Simulation summary

MACE-MPA-0 (machine-learned potential) run on MnNi [P-6m2] (remark: not the ground state; without LO-TO splitting) finished: highest zone-center phonon = 247 cm-1